Computed values

Crystal	Symmetry	Functional	Calculated band gap [eV]
Cs2AuBr	R-3m	G0W0 with spin-orbit coupling	5.11